Computed values

[r2SCAN on r2SCAN+rVV10 geometries] a-SiO2 with OH:Si = 1:6 (Si36O75H6 cell), reaction Si-OH + HBr → Si-Br + H2O of one molecule with one Si-OH bond, at one 1.61 Å bond picked as typical, with the attacked Si bonded to 4 O, and the leaving O to 1 H and 1 Si at an angle of 120° to the bond (remark: the same calculation in r2SCAN+rVV10 missed its lab check on reaction energies; the glass is a bond-switching model): reaction energy (from the free gas and the empty glass, with the by-product removed to the gas, negative if favourable) = 0.57 eV